Simulation summary

Formula; Space group; Case; Method; Remark; Result
gaseous Zr(NMe2)(OH); -; name: (dimethylamido)(hydroxo)zirconium; binary-encounter-Bethe (BEB) theory on G0W0 levels//ωB97X-D3(BJ); "not checked against measurements; a ground state's spin is unsure; spin-contaminated"; "total EI cross section (50 eV) 16.7 Å²; total EI cross section (70 eV) 17.2 Å²; total EI cross section (100 eV) 16.5 Å²; total EI cross section (200 eV) 12.9 Å²; total EI cross section (500 eV) 7.54 Å²; total EI cross section (1000 eV) 4.56 Å²"
HfO2 with the monoclinic P21/c structure and dual cation substitution by La (12.5%) and Mo (6.25%); -; zero stress, one Hf26La4Mo2O64 special quasirandom structure (SQS); r²SCAN+rVV10; "not checked against measurements; the monoclinic phase is strongly distorted"; ⟨ε∞⟩ 4.73
amorphous Ga-Zn oxide (Ga:Zn = 2:1); -; "O atom (neighbours Ga at 1.85 Å (which has 3 O), Ga at 1.92 Å (5 O), Ga at 1.99 Å (5 O); 3.5 Å from the defect) at an O vacancy holding one H (charge -1; as H on metal; the missing O was bonded to 2 Ga and 2 Zn; nearest metals Ga at 1.8 Å, Zn at 2.1 Å, Zn at 2.1 Å, Ga at 2.4 Å and Ga at 3.3 Å)"; HSE06 ΔSCF on r²SCAN geometries; "not checked against measurements; a learned potential made the glass; metals trap two of the electrons; includes a lasting rearrangement of the glass; without the cell's charged background, about 0.2 eV higher per unit of positive charge"; O 1s core-level binding energy shift relative to the O average in the defect-free film -0.83 eV
elementary step Ru(acac)2(CO)2* → Ru(acac)2(CO)* + CO* on Ru(0001) with 5.0 O nm⁻² preadsorbed; -; 1.59 nm² cell, acac: acetylacetonate; rev-vdW-DF2; -; "d(Ru–C) at the transition state for the bond being cleaved 2.57 angstrom; magnitude of the imaginary vibrational wavenumber at the saddle point, slab kept rigid 97 1/cm; q_ads(TS), net Bader charge -0.78 e; zero-point vibrational energy correction to the forward reaction barrier 0.00 eV"
amorphous Si2N2O (NH2: 1.7 nm⁻², OH: 3.4 nm⁻², NH: 3.4 nm⁻²); -; Al atom (bonded to 2 C and Cl, and to O of the surface) of intact adsorbed AlMe2Cl, coverage 0.85 × 10¹⁴ cm⁻²; r²SCAN on r²SCAN+rVV10 geometries; "one small patch, and a learned potential made the glass; the surface is metastable, as it has a lower form"; "ground-state Bader charge of Al 2.34 e; Al Bader charge (core-hole state, incl. hole charge) 2.48 e; Bader electrons gained by the adsorbate upon core-hole creation (overestimates the charge transfer) 0.15"
otherwise clean GaAs(111)A-(2×2); -; reaction Cl* → Cl(g) (desorption of a radical) at a surface Ga atom, with a bare neighbouring As atom, 1.66 nm² surface cell; rev-vdW-DF2//r²SCAN+rVV10; not checked against measurements; desorption energy 3.05 eV
SiC; F-43m; under a constant hydrostatic pressure of 4 GPa, in tension along [100], other stresses relaxed, stress and strain counted from the hydrostatic state; r2SCAN; -; "deformation enthalpy at 1% elongation 1.1 meV per atom; deformation enthalpy at 2.5% elongation 7.1 meV per atom; deformation enthalpy at 5% elongation 28.9 meV per atom; deformation enthalpy at 7.5% elongation 65.7 meV per atom; deformation enthalpy at 10% elongation 117.7 meV per atom; deformation enthalpy at 12.5% elongation 184.7 meV per atom"
anatase TiO2; I4_1/amd; Ni-on-Ti substitution, M_tot = 0 μ_B at q = 0, M_tot = 1 μ_B at q = -1; HISS; "the same atoms are lower as another defect; from an extrapolated curve; such barriers missed their lab check, and real ones can be far lower"; classical electron capture barrier at charge 0 from the configuration coordinate diagram 0.96 eV